{"compound": "gas-phase ligand exchange Hf(N(CH3)2)3Cp + Si2H6 → HfH(N(CH3)2)2Cp + CH3N(CH3)SiH2SiH3", "method": "r2SCAN-D4//ωB97X-D3(BJ)", "remark": "not checked against measurements; the saddle lies below the separated products", "Δ‡H at 298 K (singlet PES, referenced to separated reactants) [kJ mol⁻¹]": 31.1}
{"compound": "gas-phase reaction Rh(CH3O)2Cl + CH3OH → Rh(CH3O)3 + HCl", "method": "PBE0-D3(BJ)//ωB97X-D3(BJ)", "remark": "the same calculation in ωB97M-V missed its lab check on activation energies; the saddle lies below the separated products", "Δ‡H at 298 K (singlet PES, referenced to separated reactants) [kJ mol⁻¹]": 47.7}
{"compound": "gas-phase protolysis Ru(acac)2(CO)2 + HI → Ru(acac)I(CO)2 + Hacac", "system": "Hacac: acetylacetone (enol), acac: acetylacetonate", "method": "r2SCAN-D4//ωB97X-D3(BJ) (ωB97X-V for some structures)", "remark": "the same calculation in ωB97M-V missed its lab check on activation energies", "Δ‡H at 298 K (singlet PES, referenced to separated reactants) [kJ mol⁻¹]": 52.6}
{"compound": "gas-phase oxidative addition of CH4 to MoBr4 to form MoH(CH3)Br4", "method": "CCSD(T)//ωB97X-D3(BJ)", "remark": "the same calculation in ωB97M-V missed its lab check on activation energies; its basis overbinds saddles with such heavy atoms, so the barrier is probably too low", "Δ‡H at 298 K (singlet PES, referenced to separated reactants) [kJ mol⁻¹]": 188.4}
{"compound": "gas-phase oxidative addition of SiH2Cl2 to the acetylacetonate complex Rh(C2H4)2(acac), yielding the chlorine-bearing product Rh(SiH2Cl)(C2H4)2(acac)Cl", "system": "acac: acetylacetonate", "method": "PW6B95-D3(BJ)//ωB97X-D3(BJ)", "remark": "the same calculation in ωB97M-V missed its lab check on activation energies; part of the path wasn't followed, so the barrier may be higher", "Δ‡H at 298 K (singlet PES, referenced to separated reactants) [kJ mol⁻¹]": 62.7}
{"compound": "gas-phase ligand-exchange reaction RuHF4 + SiH4 → RuH2F3 + SiH3F", "method": "ωB97M-V//ωB97X-D3(BJ)", "remark": "not checked against measurements", "enthalpy change from separated reactants to the quartet-path TS at 298 K [kJ mol⁻¹]": 41.3}
{"compound": "gas-phase reaction GeCl(OH)3 + H2O → Ge(OH)4 + HCl", "method": "r2SCAN-D4//ωB97X-D3(BJ)", "remark": "the same calculation in ωB97M-V missed its lab check on activation energies", "Δ‡H at 298 K (singlet PES, referenced to separated reactants) [kJ mol⁻¹]": 30.0}
{"compound": "ligand-exchange reaction SiH(CH3)2(N(CH3)2) + SiH4 → SiH2(CH3)(N(CH3)2) + SiH3CH3 in the gas phase", "method": "ωB97M-V//ωB97X-D3(BJ)", "remark": "not checked against measurements", "Δ‡H at 298 K (singlet PES, referenced to separated reactants) [kJ mol⁻¹]": 257.7}
{"compound": "WO2Cl2 + HBr → WO(OH)BrCl2 (addition, gas phase)", "method": "CCSD(T)//ωB97X-D3(BJ)", "remark": "not checked against measurements; part of the path wasn't followed, so the barrier may be higher; its basis overbinds saddles with such heavy atoms, so the barrier is probably too low", "Δ‡H at 298 K (singlet PES, referenced to separated reactants) [kJ mol⁻¹]": 37.4}
{"compound": "MoO2Cl2 + HF → MoO(OH)Cl2F (addition, gas phase)", "method": "ωB97M-V//ωB97X-D3(BJ)", "remark": "not checked against measurements", "Δ‡H at 298 K (singlet PES, referenced to separated reactants) [kJ mol⁻¹]": 56.4}
{"compound": "insertion channel of the gas-phase SiHCl + RhH(CO)4 reaction leading to Rh(SiH2Cl)(CO)4", "method": "CCSD(T)//ωB97X-D3(BJ)", "remark": "the same calculation in ωB97M-V missed its lab check on activation energies; its basis overbinds saddles with such heavy atoms, so the barrier is probably too low", "Δ‡H at 298 K (singlet PES, referenced to separated reactants) [kJ mol⁻¹]": -18.1}
{"compound": "gas-phase reaction Nb(CH3)3Cl2 + CH3OH → Nb(CH3O)(CH3)3Cl + HCl", "method": "r2SCAN-D4//ωB97X-D3(BJ)", "remark": "the same calculation in ωB97M-V missed its lab check on activation energies", "Δ‡H at 298 K (singlet PES, referenced to separated reactants) [kJ mol⁻¹]": 5.0}
{"compound": "the gas-phase ligand exchange NiH(tmeda)Cl + SiH4 → NiH2(tmeda) + SiH3Cl", "system": "tmeda: tetramethylethylenediamine", "method": "r2SCAN-D4//ωB97X-D3(BJ)", "remark": "not checked against measurements; a ground state's spin is unsure", "Δ‡H at 298 K (singlet PES, referenced to separated reactants) [kJ mol⁻¹]": 46.3}
{"compound": "gas-phase reaction HfCl2I2 + HI → HfClI3 + HCl", "method": "CCSD(T)//ωB97X-D3(BJ)", "remark": "the same calculation in ωB97M-V missed its lab check on activation energies; its basis overbinds saddles with such heavy atoms, so the barrier is probably too low", "Δ‡H at 298 K (singlet PES, referenced to separated reactants) [kJ mol⁻¹]": 36.1}
{"compound": "the gas-phase protolysis Ni(EtCp)2 + CH3OH → Ni(CH3O)(EtCp) + EtCpH", "system": "EtCpH: 1-ethylcyclopentadiene", "method": "PBE0-D3(BJ)//ωB97X-D3(BJ)", "remark": "the same calculation in ωB97M-V missed its lab check on activation energies; the saddle lies below the separated products", "enthalpy of activation at 298 K (triplet pathway, from separated reactants) [kJ mol⁻¹]": 75.0}
{"compound": "gas-phase reaction SiHCl3 + (CH3)3CNH2 → SiHCl2NHC(CH3)3 + HCl", "method": "PBE0-D3(BJ)//ωB97X-D3(BJ)", "remark": "the same calculation in ωB97M-V missed its lab check on activation energies", "Δ‡H at 298 K (singlet PES, referenced to separated reactants) [kJ mol⁻¹]": 19.8}
{"compound": "gas-phase protolysis Ir(acac)(CO)2 + (CH3)2NNH2 → Ir(CH3N(CH3)NH)(CO)2 + Hacac", "system": "Hacac: acetylacetone (enol), acac: acetylacetonate", "method": "PW6B95-D3(BJ)//ωB97X-D3(BJ)", "remark": "the same calculation in ωB97M-V missed its lab check on activation energies; the saddle lies below the separated products", "Δ‡H at 298 K (singlet PES, referenced to separated reactants) [kJ mol⁻¹]": 61.7}
{"compound": "gas-phase reaction of Nb((CH3)3CN)(N(CH3)2)3 with CH3OH to form the addition product Nb((CH3)3CNH)(N(CH3)2)3(CH3O)", "method": "PW6B95-D3(BJ)//ωB97X-D3(BJ)", "remark": "not checked against measurements", "Δ‡H at 298 K (singlet PES, referenced to separated reactants) [kJ mol⁻¹]": 23.2}
{"compound": "the gas-phase protolysis GeH4 + CH3CH(CH3)OH → GeH3OCH(CH3)2 + H2", "method": "r2SCAN-D4//ωB97X-D3(BJ)", "remark": "the same calculation in ωB97M-V missed its lab check on activation energies", "Δ‡H at 298 K (singlet PES, referenced to separated reactants) [kJ mol⁻¹]": 159.7}
{"compound": "gas-phase ligand exchange via proton transfer WBr5 + HN(CH3)2 → W(N(CH3)2)Br4 + HBr", "method": "PW6B95-D3(BJ)//ωB97X-D3(BJ)", "remark": "the same calculation in ωB97M-V missed its lab check on activation energies; strong spin-orbit coupling is left out", "activation enthalpy at 298 K relative to the separated reactants on the doublet surface [kJ mol⁻¹]": 20.6}
{"compound": "gas-phase reaction SiH2I2 + CH3CH(CH3)OH → SiH2IOCH(CH3)2 + HI", "method": "r2SCAN-D4//ωB97X-D3(BJ)", "remark": "the same calculation in ωB97M-V missed its lab check on activation energies", "Δ‡H at 298 K (singlet PES, referenced to separated reactants) [kJ mol⁻¹]": 8.2}
{"compound": "gas-phase oxidative addition of CH4 to IrH(CO)3 to form IrH2(CH3)(CO)3", "method": "ωB97M-V//ωB97X-D3(BJ)", "remark": "this method missed its lab check on activation energies", "Δ‡H at 298 K (singlet PES, referenced to separated reactants) [kJ mol⁻¹]": 90.0}
{"compound": "gas-phase reaction RhH(PF3)4 + HCl → RhCl(PF3)4 + H2", "method": "r2SCAN-D4//ωB97X-D3(BJ)", "remark": "the same calculation in ωB97M-V missed its lab check on activation energies", "Δ‡H at 298 K (singlet PES, referenced to separated reactants) [kJ mol⁻¹]": 123.5}
{"compound": "the gas-phase protolysis Mo((CH3)3CN)2(N(CH3)2)2 + N2H4 → Mo((CH3)3CN)2(N(CH3)2)(NH2NH) + HN(CH3)2", "method": "ωB97M-V//ωB97X-D3(BJ)", "remark": "this method missed its lab check on activation energies", "Δ‡H at 298 K (singlet PES, referenced to separated reactants) [kJ mol⁻¹]": 37.4}
{"compound": "the gas-phase protolysis Ga(C2H5)(NH2)2 + NH3 → Ga(NH2)3 + C2H6", "method": "PW6B95-D3(BJ)//ωB97X-D3(BJ)", "remark": "the same calculation in ωB97M-V missed its lab check on activation energies", "Δ‡H at 298 K (singlet PES, referenced to separated reactants) [kJ mol⁻¹]": 107.4}
{"compound": "reaction Ti(CH3)Cl3(g) + SiHCl3(g) → Ti(SiCl3)(CH3)Cl2(g) + HCl(g)", "method": "CCSD(T)//ωB97X-D3(BJ)", "remark": "not checked against measurements; its basis overbinds saddles with such heavy atoms, so the barrier is probably too low", "Δ‡H at 298 K (singlet PES, referenced to separated reactants) [kJ mol⁻¹]": 194.8}
{"compound": "gas-phase oxidative addition WCp2 + PH3 → WH(PH2)Cp2", "method": "PBE0-D3(BJ)//ωB97X-D3(BJ)", "remark": "the same calculation in ωB97M-V missed its lab check on activation energies; strong spin-orbit coupling is left out", "enthalpy of activation at 298 K (triplet pathway, from separated reactants) [kJ mol⁻¹]": 87.0}
{"compound": "gas-phase reaction W(CH3O)Cl4 + CH3OH → W(CH3O)2Cl3 + HCl", "method": "PW6B95-D3(BJ)//ωB97X-D3(BJ)", "remark": "the same calculation in ωB97M-V missed its lab check on activation energies; strong spin-orbit coupling is left out", "activation enthalpy at 298 K relative to the separated reactants on the doublet surface [kJ mol⁻¹]": -17.9}
{"compound": "gas-phase reaction Ga(CH3)2(NH2) + NH3 → Ga(CH3)(NH2)2 + CH4", "method": "ωB97M-V//ωB97X-D3(BJ)", "remark": "this method missed its lab check on activation energies", "Δ‡H at 298 K (singlet PES, referenced to separated reactants) [kJ mol⁻¹]": 92.0}
{"compound": "gas-phase oxidative addition of CH3OH to Pt(CH3)2(CO) to form PtH(CH3O)(CH3)2(CO)", "method": "PW6B95-D3(BJ)//ωB97X-D3(BJ)", "remark": "the same calculation in ωB97M-V missed its lab check on activation energies", "Δ‡H at 298 K (singlet PES, referenced to separated reactants) [kJ mol⁻¹]": 111.0}
{"compound": "gas-phase ligand exchange via proton transfer SnCl4 + (CH3)3CNH2 → Sn((CH3)3CNH)Cl3 + HCl", "method": "ωB97M-V//ωB97X-D3(BJ)", "remark": "this method missed its lab check on activation energies; the saddle lies below the separated products", "Δ‡H at 298 K (singlet PES, referenced to separated reactants) [kJ mol⁻¹]": 36.1}
{"compound": "gas-phase reaction SiF4 + H2O2 → SiF3OOH + HF", "method": "ωB97M-V//ωB97X-D3(BJ)", "remark": "this method missed its lab check on activation energies", "Δ‡H at 298 K (singlet PES, referenced to separated reactants) [kJ mol⁻¹]": 110.2}